* Si3Ge (P-4m2) with a substitutional Bi concentration of 7.5×10²⁰/cm³ (2.08% of Si lattice sites), ordered alloy, periodic array of neutral dopants, site beside 2 Si and 2 Ge, at the undoped r2SCAN lattice, site symmetry mm2, no spin-orbit coupling: TASK on r2SCAN geometries (remark: not checked against measurements; another form is close in energy, and other methods may prefer it) energy shift of the top of the valence band on doping, with the cores of the host atoms lined up -0.031 eV, spectral weight retained by the valence band edge 98 %, proportion of the VBM wavefunction residing on Bi 2.8 %, CBM energy of the doped crystal relative to the pristine CBM, after alignment at the host cores -0.052 eV, CBM spectral weight 98 %, Bi contribution to the conduction band minimum 1.7 %
* Ta-doped 2H-WS2 (P63/mmc) with 3.12% of W sites substituted (5.7×10²⁰ cm⁻³), bulk layered crystal, periodic array of neutral dopants, at the undoped r2SCAN+rVV10 lattice, no spin-orbit coupling: LAK on r2SCAN+rVV10 geometries (remark: not checked against measurements) energy shift of the top of the valence band on doping, with the cores of the host atoms lined up 0.071 eV, spectral weight retained by the valence band edge 97 %, proportion of the VBM wavefunction residing on Ta 2.7 %, CBM energy of the doped crystal relative to the pristine CBM, after alignment at the host cores 0.030 eV, CBM spectral weight 98 %, Ta contribution to the conduction band minimum 0.4 %
* GaAs (space group F-43m) doped with Be to 1.4×10²¹ cm⁻³ (6.25% substitution of Ga), periodic array of neutral dopants, at the undoped r2SCAN lattice, no spin-orbit coupling: TASK on r2SCAN geometries (remark: not checked against measurements) energy shift of the top of the valence band on doping, with the cores of the host atoms lined up 0.100 eV, spectral weight retained by the valence band edge 99 %, proportion of the VBM wavefunction residing on Be 0.9 %, CBM energy of the doped crystal relative to the pristine CBM, after alignment at the host cores 0.179 eV, CBM spectral weight 98 %, Be contribution to the conduction band minimum 1.2 %
* InP (F-43m) with Si on 3.12% of the P sites (6.1×10²⁰ cm⁻³), periodic array of neutral dopants, at the undoped r2SCAN+rVV10 lattice, no spin-orbit coupling: HSE06 on r2SCAN geometries (remark: not checked against measurements) energy shift of the top of the valence band on doping, with the cores of the host atoms lined up 0.166 eV, spectral weight retained by the valence band edge 89 %, proportion of the VBM wavefunction residing on Si 6.0 %, CBM energy of the doped crystal relative to the pristine CBM, after alignment at the host cores 0.083 eV, CBM spectral weight 97 %, Si contribution to the conduction band minimum 0.9 %
* GaAs (F-43m) with Ge on 6.25% of the As sites (1.4×10²¹ cm⁻³), periodic array of neutral dopants, at the undoped r2SCAN lattice, no spin-orbit coupling: DFT (r2SCAN) (remark: not checked against measurements) energy shift of the top of the valence band on doping, with the cores of the host atoms lined up 0.206 eV, spectral weight retained by the valence band edge 93 %, proportion of the VBM wavefunction residing on Ge 9.3 %, CBM energy of the doped crystal relative to the pristine CBM, after alignment at the host cores 0.155 eV, CBM spectral weight 97 %, Ge contribution to the conduction band minimum 2.5 %
* Si (Fd-3m) with Bi on 1.85% of the Si sites (9.2×10²⁰ cm⁻³), periodic array of neutral dopants, at the undoped r2SCAN lattice, no spin-orbit coupling: TASK on r2SCAN geometries (remark: not checked against measurements) energy shift of the top of the valence band on doping, with the cores of the host atoms lined up -0.021 eV, spectral weight retained by the valence band edge 98 %, proportion of the VBM wavefunction residing on Bi 4.8 %, CBM energy of the doped crystal relative to the pristine CBM, after alignment at the host cores -0.112 eV, CBM spectral weight 90 %, Bi contribution to the conduction band minimum 6.1 %
* InAs (F-43m) at a substitutional Ge doping level of 2.8×10²⁰ cm⁻³ (In-site dopant fraction x = 1.56%), periodic array of neutral dopants, at the undoped r2SCAN+rVV10 lattice, no spin-orbit coupling: DFT (r2SCAN) (remark: not checked against measurements) energy shift of the top of the valence band on doping, with the cores of the host atoms lined up -0.019 eV, spectral weight retained by the valence band edge 99 %, proportion of the VBM wavefunction residing on Ge 0.1 %, CBM energy of the doped crystal relative to the pristine CBM, after alignment at the host cores -0.095 eV, CBM spectral weight 93 %, Ge contribution to the conduction band minimum 2.4 %
* Ge (Fd-3m) doped with 0.463 at.% substitutional Sb (2.0×10²⁰ cm⁻³), periodic array of neutral dopants, at the undoped r2SCAN lattice, no spin-orbit coupling, conduction band edge taken at L: LAK on r2SCAN geometries (remark: not checked against measurements) energy shift of the top of the valence band on doping, with the cores of the host atoms lined up -0.016 eV, spectral weight retained by the valence band edge 100 %, proportion of the VBM wavefunction residing on Sb 0.6 %, CBM energy of the doped crystal relative to the pristine CBM, after alignment at the host cores -0.023 eV, CBM spectral weight 100 %, Sb contribution to the conduction band minimum 1.1 %
* InAs (F-43m) at a substitutional Si doping level of 2.8×10²⁰ cm⁻³ (As-site dopant fraction x = 1.56%), periodic array of neutral dopants, at the undoped r2SCAN+rVV10 lattice, no spin-orbit coupling: TASK on r2SCAN geometries (remark: not checked against measurements) energy shift of the top of the valence band on doping, with the cores of the host atoms lined up 0.065 eV, spectral weight retained by the valence band edge 94 %, proportion of the VBM wavefunction residing on Si 3.0 %, CBM energy of the doped crystal relative to the pristine CBM, after alignment at the host cores 0.052 eV, CBM spectral weight 99 %, Si contribution to the conduction band minimum 0.6 %
* heavily Sn-doped GaN (P6₃mc) at a doping level of 6.1×10²⁰ cm⁻³ (1.39% of Ga replaced), periodic array of neutral dopants, at the undoped r2SCAN lattice, no spin-orbit coupling: DFT (r2SCAN) (remark: not checked against measurements) energy shift of the top of the valence band on doping, with the cores of the host atoms lined up -0.027 eV, spectral weight retained by the valence band edge 99 %, proportion of the VBM wavefunction residing on Sn 0.1 %, CBM energy of the doped crystal relative to the pristine CBM, after alignment at the host cores -0.098 eV, CBM spectral weight 98 %, Sn contribution to the conduction band minimum 2.1 %
* β-Ga2O3 (C2/m) with La on 4.17% of the Ga sites (1.6×10²¹ cm⁻³), periodic array of neutral dopants, site beside 6 O, at the undoped r2SCAN lattice, site symmetry m, no spin-orbit coupling: TASK on r2SCAN geometries (remark: not checked against measurements) energy shift of the top of the valence band on doping, with the cores of the host atoms lined up -0.007 eV, spectral weight retained by the valence band edge 84 %, proportion of the VBM wavefunction residing on La 0.5 %, CBM energy of the doped crystal relative to the pristine CBM, after alignment at the host cores 0.156 eV, CBM spectral weight 91 %, La contribution to the conduction band minimum 0.5 %
* heavily Sn-doped GaN (P6₃mc) at a doping level of 9.2×10²⁰ cm⁻³ (2.08% of Ga replaced), periodic array of neutral dopants, at the undoped r2SCAN lattice, no spin-orbit coupling: HSE06 on r2SCAN geometries (remark: not checked against measurements) energy shift of the top of the valence band on doping, with the cores of the host atoms lined up -0.034 eV, spectral weight retained by the valence band edge 99 %, proportion of the VBM wavefunction residing on Sn 0.3 %, CBM energy of the doped crystal relative to the pristine CBM, after alignment at the host cores -0.215 eV, CBM spectral weight 97 %, Sn contribution to the conduction band minimum 3.1 %
* SiGe (F-43m) at a substitutional In doping level of 7.3×10²⁰ cm⁻³ (Si-site dopant fraction x = 3.12%), ordered alloy, periodic array of neutral dopants, at the undoped r2SCAN lattice, no spin-orbit coupling: HSE06 on r2SCAN geometries (remark: not checked against measurements) energy shift of the top of the valence band on doping, with the cores of the host atoms lined up 0.189 eV, spectral weight retained by the valence band edge 89 %, proportion of the VBM wavefunction residing on In 5.4 %, CBM energy of the doped crystal relative to the pristine CBM, after alignment at the host cores 0.047 eV, CBM spectral weight 98 %, In contribution to the conduction band minimum 1.1 %
* InGaZnO4:Y (R3m, 25% substitution on the In site, [Y] = 3.1×10²¹ cm⁻³), crystal with Ga and Zn in separate layers, periodic array of neutral dopants, at the undoped r2SCAN lattice, no spin-orbit coupling: HSE06 on r2SCAN geometries (remark: not checked against measurements) energy shift of the top of the valence band on doping, with the cores of the host atoms lined up -0.025 eV, spectral weight retained by the valence band edge 98 %, proportion of the VBM wavefunction residing on Y 0.3 %, CBM energy of the doped crystal relative to the pristine CBM, after alignment at the host cores 0.295 eV, CBM spectral weight 91 %, Y contribution to the conduction band minimum 1.8 %
* Nb-doped 2H-MoS2 (P63/mmc) with 2% of Mo sites substituted (3.7×10²⁰ cm⁻³), bulk layered crystal, periodic array of neutral dopants, at the undoped r2SCAN+rVV10 lattice, no spin-orbit coupling: LAK on r2SCAN+rVV10 geometries (remark: not checked against measurements) energy shift of the top of the valence band on doping, with the cores of the host atoms lined up 0.044 eV, spectral weight retained by the valence band edge 97 %, proportion of the VBM wavefunction residing on Nb 1.7 %, CBM energy of the doped crystal relative to the pristine CBM, after alignment at the host cores 0.018 eV, CBM spectral weight 98 %, Nb contribution to the conduction band minimum 0.3 %
* Zn-site-doped ZnO (P63mc, [In]/([In]+[Zn]) = 2.78%, N_In = 1.2×10²¹ cm⁻³), periodic array of neutral dopants, at the undoped r2SCAN lattice, no spin-orbit coupling: TASK on r2SCAN geometries (remark: not checked against measurements) energy shift of the top of the valence band on doping, with the cores of the host atoms lined up -0.015 eV, spectral weight retained by the valence band edge 94 %, proportion of the VBM wavefunction residing on In 0.1 %, CBM energy of the doped crystal relative to the pristine CBM, after alignment at the host cores -0.204 eV, CBM spectral weight 97 %, In contribution to the conduction band minimum 6.3 %
* Si (Fd-3m) doped with 0.781 at.% substitutional Sn (3.9×10²⁰ cm⁻³), periodic array of neutral dopants, at the undoped r2SCAN lattice, no spin-orbit coupling: DFT (r2SCAN) (remark: not checked against measurements) energy shift of the top of the valence band on doping, with the cores of the host atoms lined up 0.021 eV, spectral weight retained by the valence band edge 98 %, proportion of the VBM wavefunction residing on Sn 2.6 %, CBM energy of the doped crystal relative to the pristine CBM, after alignment at the host cores 0.000 eV, CBM spectral weight 99 %, Sn contribution to the conduction band minimum 1.0 %
* 2H-phase WS2 (P63/mmc) with 12.5% substitution of Ta for W (dopant density 2.3×10²¹ cm⁻³), bulk layered crystal, periodic array of neutral dopants, at the undoped r2SCAN+rVV10 lattice, no spin-orbit coupling: HSE06 on r2SCAN+rVV10 geometries (remark: not checked against measurements) energy shift of the top of the valence band on doping, with the cores of the host atoms lined up 0.332 eV, spectral weight retained by the valence band edge 93 %, proportion of the VBM wavefunction residing on Ta 10 %, CBM energy of the doped crystal relative to the pristine CBM, after alignment at the host cores 0.117 eV, CBM spectral weight 94 %, Ta contribution to the conduction band minimum 1.8 %
* monoclinic Ga2O3 (β phase, C2/m) with a substitutional Si density of 6.3×10²⁰/cm³ (1.67% of the Ga lattice sites), periodic array of neutral dopants, site beside 4 O, at the undoped r2SCAN lattice, no spin-orbit coupling: DFT (r2SCAN) (remark: not checked against measurements) energy shift of the top of the valence band on doping, with the cores of the host atoms lined up -0.019 eV, spectral weight retained by the valence band edge 97 %, proportion of the VBM wavefunction residing on Si 0.0 %, CBM energy of the doped crystal relative to the pristine CBM, after alignment at the host cores -0.026 eV, CBM spectral weight 100 %, Si contribution to the conduction band minimum 0.4 %
* GaAs (F-43m) with Si on 1.56% of the Ga sites (3.4×10²⁰ cm⁻³), periodic array of neutral dopants, at the undoped r2SCAN lattice, no spin-orbit coupling: TASK on r2SCAN geometries (remark: not checked against measurements) energy shift of the top of the valence band on doping, with the cores of the host atoms lined up -0.027 eV, spectral weight retained by the valence band edge 99 %, proportion of the VBM wavefunction residing on Si 0.1 %, CBM energy of the doped crystal relative to the pristine CBM, after alignment at the host cores -0.069 eV, CBM spectral weight 92 %, Si contribution to the conduction band minimum 2.6 %
* 3C polytype of SiC (F-43m) in which bismuth substitutes for 0.926% of the silicon atoms (4.5×10²⁰ dopants per cm³), periodic array of neutral dopants, at the undoped r2SCAN lattice, no spin-orbit coupling: DFT (r2SCAN) (remark: not checked against measurements) energy shift of the top of the valence band on doping, with the cores of the host atoms lined up -0.019 eV, spectral weight retained by the valence band edge 99 %, proportion of the VBM wavefunction residing on Bi 0.3 %, CBM energy of the doped crystal relative to the pristine CBM, after alignment at the host cores -0.015 eV, CBM spectral weight 99 %, Bi contribution to the conduction band minimum 1.9 %
* Zn-site-doped ZnO (P63mc, [Ge]/([Ge]+[Zn]) = 6.25%, N_Ge = 2.6×10²¹ cm⁻³), periodic array of neutral dopants, at the undoped r2SCAN lattice, no spin-orbit coupling: LAK on r2SCAN geometries (remark: not checked against measurements) energy shift of the top of the valence band on doping, with the cores of the host atoms lined up 0.153 eV, spectral weight retained by the valence band edge 63 %, proportion of the VBM wavefunction residing on Ge 0.0 %
* InP (F-43m) with Bi on 3.12% of the P sites (6.1×10²⁰ cm⁻³), periodic array of neutral dopants, at the undoped r2SCAN+rVV10 lattice, no spin-orbit coupling: LAK on r2SCAN geometries (remark: not checked against measurements) energy shift of the top of the valence band on doping, with the cores of the host atoms lined up 0.150 eV, spectral weight retained by the valence band edge 83 %, proportion of the VBM wavefunction residing on Bi 12 %, CBM energy of the doped crystal relative to the pristine CBM, after alignment at the host cores 0.006 eV, CBM spectral weight 97 %, Bi contribution to the conduction band minimum 0.8 %
* Ta-doped 2H-WS2 (P63/mmc) with 2% of W sites substituted (3.7×10²⁰ cm⁻³), bulk layered crystal, periodic array of neutral dopants, at the undoped r2SCAN+rVV10 lattice, no spin-orbit coupling: r2SCAN on r2SCAN+rVV10 geometries (remark: not checked against measurements) energy shift of the top of the valence band on doping, with the cores of the host atoms lined up 0.046 eV, spectral weight retained by the valence band edge 97 %, proportion of the VBM wavefunction residing on Ta 2.0 %, CBM energy of the doped crystal relative to the pristine CBM, after alignment at the host cores 0.020 eV, CBM spectral weight 99 %, Ta contribution to the conduction band minimum 0.4 %